Calculated properties

Calculations on CsAlS₂ (C2/c) (on the lattice of CsAlSe2) with PBEsol+D3(BJ) yield a theoretical band gap of 2.9 eV.
Calculations on LiYbSi (P-6m2) with SCAN (remark: 4f levels left out) yield a theoretical band gap of 0.0 eV.
Calculations on BeZnSe₂ (Cm) with HSE06 yield a theoretical band gap of 3.4 eV.
With HSE06, we obtain for AuPTe (Cm) (-2.4% uniaxial strain along [010]) a theoretical band gap of 0.0 eV.
With HSE06, we obtain for Ga3B3As4Sb2 (P3m1) a theoretical band gap of 0.6 eV.
With revPBE0, we obtain for Cu₂ZnZrSe₄ (Fmm2) a theoretical band gap of 2.5 eV.
Calculations on RuW₃C₂N₂ (P3m1) with OFR2 yield a theoretical band gap of 0.0 eV.
With PBEsol, we obtain for CdZn₂O₃ (I-4m2) (remark: doubtful: the gap is so narrow that the bands may be crossed or inverted) a theoretical band gap of 0.1 eV.
Calculations on Ca2LaNbO6 (P21/c) (-0.5% uniaxial strain along [001]) with PBEsol yield a theoretical band gap of 3.3 eV.
Calculations on In3Ga2BP6 (P3m1) (on the lattice of In3Ga2BAs6) with HSE06 yield a theoretical band gap of 0.4 eV.
Calculations on CoPt2Ni9 (P-3m1) (+1% biaxial strain in the (0001) plane) with PBEsol+DMFT yield a theoretical band gap of 0.0 eV.
Calculations on CsKH₂I₄ (I422) with TPSSh yield a theoretical band gap of 4.7 eV.
With r²SCAN, we obtain for Ga₆AlAs₆Sb (R3m) (remark: doubtful: the gap is so narrow that the bands may be crossed or inverted) a theoretical band gap of 0.1 eV.
With GW (G0W0@PBEsol), we obtain for Ge₂H₁₂B₂N₂ (P2₁/c) (at 4 GPa) a theoretical band gap of 5.3 eV.
With HISS, we obtain for C24H10F24N10Rh2 (P-1) (at 0.5 GPa) a theoretical band gap of 5.3 eV.
Calculations on Al₃Sb₂As (Cmcm) (+1.2% uniaxial strain along [001]) with HSE06 yield a theoretical band gap of 0.0 eV.
With HSE06, we obtain for EuMgSb (I4/mmm) a theoretical band gap of 0.0 eV.
With PBE0, we obtain for Li₂InGaS₄ (I-42m) a theoretical band gap of 3.8 eV.
Calculations on MnFe₃PtCo (Pmm2) (on the lattice of MnFe3PtPd) with LDA (remark: doubtful) yield a theoretical band gap of 0.0 eV.
Calculations on Ba₃SSe₂ (P-3m1) (+2% biaxial strain in the (11-20) plane, other dimensions held) with HSE06 yield a theoretical band gap of 2.9 eV.
Calculations on NaScTi₂O₆ (R3) (on the lattice of NaScPb2O6) with HSE06 yield a theoretical band gap of 5.0 eV.
With HSE06+D3, we obtain for silicon diselenide (Ibam) (at 6 GPa) a theoretical band gap of 2.1 eV. Experiment gives SiSe2 (phase not stated) at ambient pressure a band gap of 2.4 eV.
Calculations on La₂S₂HF (P-6m2) with HSE06 yield a theoretical band gap of 2.9 eV.
Calculations on Ag₂HgGeSe₂Te₂ (P1) (P1 order with 67% unlike pairs) with HSE06 yield a theoretical band gap of 0.6 eV.